| formula | space group | system | method | result | lab value |
|---|---|---|---|---|---|
| monoclinic C3Si5 | Cm | at 8 gigapascals | LDA | crystal density 3.310 g/cm3; average nearest-neighbor distance 1.821 Å; average of the 4 shortest interatomic distances from the C site 1.722 Å | - |
| rhombohedral Ge3Si7 | R3m | - | r2SCAN | crystal density 3.303 g/cm3; average nearest-neighbor distance 2.371 Å; a-axis length 3.892 Å; lattice parameter c 47.65 Å; average of the 4 shortest interatomic distances from the Ge site 2.393 Å | - |
| orthorhombic Ba3B2P4 | P212121 | - | PBEsol | crystal density 3.642 g/cm3; average nearest-neighbor distance 2.219 Å; a-axis length 4.692 Å; b-axis lattice constant 13.10 Å; lattice parameter c 16.54 Å; mean first-shell distance at the P site 1.768 Å | - |
| zinc-blende GaSb | F-43m | - | PBE | crystal density 5.300 g/cm3; average nearest-neighbor distance 2.691 Å; a-axis length 6.214 Å; average of the 4 shortest interatomic distances from the Ga site 2.691 Å | density = 5.619 g/cm³ (single crystal, 293 K), a = 6.12 Å (zincblende, 293 K) |
| BC8 elemental tin | - | - | PBEsol | crystal density 6.325 g/cm3; average nearest-neighbor distance 2.843 Å; a-axis length 7.930 Å; average of the 4 shortest interatomic distances from the Sn site 2.844 Å | Sn (white tin, I41/amd): density = 7.3 g/cm³ (293 K) |
| rhombohedral Sc4Te2Se | R-3m | - | PBEsol | crystal density 5.186 g/cm3; average nearest-neighbor distance 2.810 Å; a-axis length 3.823 Å; lattice parameter c 39.00 Å; mean first-shell distance at the Sc site 2.832 Å | - |
| rhombohedral LiBrF6 | R-3 | - | PBEsol | crystal density 2.752 g/cm3; average nearest-neighbor distance 1.919 Å; a-axis length 8.753 Å; lattice parameter c 5.480 Å; average of the 12 shortest interatomic distances from the Li site 2.783 Å | - |
| hexagonal WVS4 | P-6m2 | - | PBE+D3(BJ) | crystal density 5.933 g/cm3; average nearest-neighbor distance 2.374 Å; a-axis length 3.146 Å; lattice parameter c 11.85 Å; average of the 6 shortest interatomic distances from the W site 2.404 Å | - |
| tetragonal TaW4Ru3 | P4/mmm | - | r2SCAN | crystal density 16.46 g/cm3; average nearest-neighbor distance 2.719 Å; a-axis length 2.794 Å; lattice parameter c 15.76 Å; average of the 8 shortest interatomic distances from the Ru site 2.739 Å | - |
| trigonal MgSi2 | P-3m1 | - | PBEsol | crystal density 2.340 g/cm3; average nearest-neighbor distance 2.525 Å; a-axis length 3.687 Å; lattice parameter c 4.851 Å; average of the 6 shortest interatomic distances from the Mg site 2.870 Å | - |
| hexagonal SnGe | P63/mmc | - | PBE | crystal density 6.359 g/cm3; average nearest-neighbor distance 2.924 Å; a-axis length 4.093 Å; lattice parameter c 6.886 Å; minimum nearest-neighbour distance for Sn 2.924 Å | - |
| LaTaO4 | P-4m2 | - | PBEsol | crystal density 8.638 g/cm3; average nearest-neighbor distance 2.156 Å; a-axis length 3.601 Å; lattice parameter c 5.691 Å; average of the 4 shortest interatomic distances from the La site 2.284 Å | - |
| trigonal ScGe2SbSe5 | P3m1 | - | r2SCAN+rVV10 | crystal density 5.457 g/cm3; average nearest-neighbor distance 2.729 Å; a-axis length 3.944 Å; lattice parameter c 15.97 Å; mean first-shell distance at the Se site 2.776 Å | - |
| Hf2TiSe6 | Immm | - | PBE | crystal density 7.150 g/cm3; average nearest-neighbor distance 2.737 Å; a-axis length 4.858 Å; b-axis lattice constant 6.573 Å; lattice parameter c 12.78 Å; average of the 10 shortest interatomic distances from the Se site 3.079 Å | - |
| tetragonal PbGe4S5 | I4/mmm | - | PBEsol | crystal density 5.264 g/cm3; average nearest-neighbor distance 2.558 Å; a-axis length 3.886 Å; lattice parameter c 27.50 Å; average of the 6 shortest interatomic distances from the Ge site 2.732 Å | - |
| monoclinic GeSi2P4 | P21/m | - | PBEsol | crystal density 2.748 g/cm3; average nearest-neighbor distance 2.259 Å; a-axis length 9.633 Å; b-axis lattice constant 3.704 Å; lattice parameter c 9.818 Å; angle β between the conventional lattice vectors a and c 119.4 degrees | - |